Simulation summary

* the aqueous cleavage of the Si-H bond of Si(OSiH3)3-H (a cluster model of silicon's native oxide) by H2F3⁻, 3 further explicit waters, etchant at 1 mol/L, associative path: LC-ωPBE-D3(BJ)/SMD//B3LYP-D4 (remark: this method missed its lab check; the change with temperature is unreliable; B3LYP-D4 and ωB97M-V disagree, so the saddle may be misplaced) common logarithm of the transition-state theory (TST) rate per bond per second in 1 molar etchant at 80 °C -2.0
* hexagonal Al5 W1 (No. 182), (10-12) surface, outer planes as cut: Al2/AlW/Al2/AlW at depths of 0.0/0.5/1.0/1.5 Å: r2SCAN+rVV10//rev-vdW-DF2 (remark: not checked against measurements) surface formation energy (at mid-range chemical potentials) 2.39 J m-2
* first intermediate in the aqueous cleavage of the Si-H bond of Si(SiH3)3-H (a cluster model of silicon) by OH⁻ with N(CH3)4⁺, 3 further explicit waters, etchant at 1 mol/L, its parts already together, associative path; at this point: adduct: B3LYP-D4/C-PCM Si–H distance to the leaving group 1.491 angstrom, silicon–oxygen distance in the new bond 1.841 angstrom, angle between the newly formed bond and the leaving-group bond 88 degrees
* a-InGaZnO4 (cooling rate 3 K/ps), O atom (bonded to 3 Ga; 3.80 Å from the defect) at interstitial H (charge +1; as a hydroxyl; nearest metals Ga at 2.4 Å, In at 2.6 Å, Zn at 2.7 Å, Zn at 2.7 Å and Ga at 2.9 Å): LAK on r2SCAN geometries (remark: such values missed their lab check; a learned potential made the glass) oxygen-17 quadrupolar coupling C_Q 4.30 MHz
* SiO2/Si3N4, O atom (bonded to 2 Si at 1.67 Å and 1 Na at 2.37 Å; bonded to the added Na; 4.3 Å into the amorphous SiO2 from the interface) at interstitial Na (charge +1; 2.9 Å into the amorphous SiO2 from the interface) in a stack: PBEsol ΔSCF on HSE06 geometries (remark: atoms' shifts narrowly missed their lab check; one small model of the interface) O 1s core-electron binding energy shift (ΔCEBE), zeroed at the interior average of the amorphous SiO2 film without the defect 0.84 eV, O 1s core-level shift in the initial-state approximation, relative to the average for atoms inside the amorphous SiO2 in the absence of the defect 1.11 eV, O 1s CLS, screening part (ref. mean line inside defect-free a-SiO2) -0.27 eV
* beta-silicon nitride, V_N-V_Si pair, charge +1, spin 1, on the N site with 3 Si at a mean 1.73 Å, about C1 symmetry, nucleus: Si with 4 N at 1.69 to 1.74 Å, 1.69 Å from the atom with the most spin: DD-PBE0 on HSE06 geometries (remark: the isotropic part lacks core polarization) ²⁹Si isotropic hf coupling (Axx + Ayy + Azz)/3 12.3 MHz, axial component b of the ²⁹Si hyperfine tensor (A∥ = a + 2b) -1.39 MHz
* the reaction IrH(PF3)4* + H* → Ir(PF3)4* + H2* on Si-terminated IrSi(011) (axes b < a < c): harmonic transition-state theory on rev-vdW-DF2 (remark: this method missed its lab check on barriers) log10 of the forward rate constant in s⁻¹ at 200 °C, per site at unit coverages 3.0, log10 of the forward rate constant in s⁻¹ at 300 °C, per site at unit coverages 4.8, log10 of the forward rate constant in s⁻¹ at 400 °C, per site at unit coverages 6.0, common logarithm of the rate constant of the back reaction in s⁻¹ per site, at 300 °C and unit coverages 3.5
* bare Mo(110), inhibitor layer of C6H6 (bound by C6H6 → C6H5* + ½ H2), 1.54 nm² cell: r2SCAN+rVV10 (remark: this method missed its lab check on layers' densities and losses) reaction energy per molecule for raising the grafting density from 0 to 0.7 nm⁻² -1.99 eV, reaction energy per molecule for raising the grafting density from 0.7 to 1.3 nm⁻² -2.02 eV, reaction energy per molecule for raising the grafting density from 1.3 to 2 nm⁻² -1.69 eV, reaction energy per molecule for raising the grafting density from 2 to 2.6 nm⁻² -1.66 eV, reaction energy per molecule for raising the grafting density from 2.6 to 3.3 nm⁻² 1.02 eV
* Cl on Sb's site in free-standing monolayer antimonene (buckled honeycomb): HSE06 hybrid DFT (remark: the same atoms are lower as another defect; such sites, shapes and spins missed their lab check) total magnetic moment (spin only) in charge state -1 1 Bohr magnetons, d_min(Cl–Sb) in charge state -1 2.40 angstrom, Cl Bader charge, charge state -1 -0.61 e
* t-ZrO2:Y (P42/nmc) with 6.25% Y on the cation sublattice and 1.56% charge-compensating V_O on the O sublattice, film constrained in plane to the (111) net of the polar phase, biaxially strained by +2%, own lowest-energy orientation, alloy modeled by one Zr30Y2O63 SQS: r2SCAN meta-GGA (remark: not checked against measurements; the tetragonal cell is distorted, and is tetragonal only on average) ε∞ (mean) 4.92
* clean (111) surface of silicon in its 2×2 adatom reconstruction, reaction SiH4(g) → SiH3* + H* (dissociative adsorption; SiH3 goes to the Si rest atom and H to the Si adatom) at an adatom and the nearest rest atom (bare Si and bare Si), in-plane supercell area 1.54 nm²: r2SCAN+rVV10 (remark: this method missed its lab check on barriers) energy barrier measured from the adsorbed state 0.74 eV, saddle-point energy relative to the separated reactants 0.49 eV, reverse barrier 2.40 eV, max(Ej − Ei) over all states i and later states j of the reaction path 0.74 eV
* isolated O⁰–Cd⁰ atom pair, zero of energy at infinitely separated atoms, lowest electronic state obtained: scalar-relativistic MP2 (remark: not checked against measurements) interaction potential at an internuclear distance of 0.2 Å 7265.9 eV, interaction potential at an internuclear distance of 0.25 Å 4498.6 eV, interaction potential at an internuclear distance of 0.3 Å 2936.7 eV, interaction potential at an internuclear distance of 0.35 Å 2018.6 eV, interaction potential at an internuclear distance of 0.4 Å 1447.7 eV, interaction potential at an internuclear distance of 0.45 Å 1061.2 eV